[B2GP-PLYP-D3(BJ)//ωB97X-D3(BJ)] gas-phase dissociative ionization e⁻ + FeCp(CO) → FeCp + CO⁺ + 2 e⁻ (remark: not checked against measurements; spin-contaminated; a ground state's spin is unsure): thermochemical onset at 0 K = 15.52 eV
[r2SCAN ΔSCF on r2SCAN+rVV10 geometries] gaseous tungsten hexachloride (WCl6), Cl atom (bonded to W; one of 6 alike), isolated molecule (remark: its lab check passed, but lacked some of these elements): Cl 2p3/2 BE (vs. E_vac, one-point calibration to experiment) = 205.69 eV, Cl 2p3/2 core-electron binding energy shift (ΔCEBE) relative to Cl bound to H in an isolated HCl molecule = -1.70 eV, ΔBE_initial(Cl 2p3/2) vs. Cl bonded to H in HCl(g) = 0.46 eV, Cl 2p3/2 BE shift due to final-state effects, referenced to Cl bound to H in HCl vapor = -2.16 eV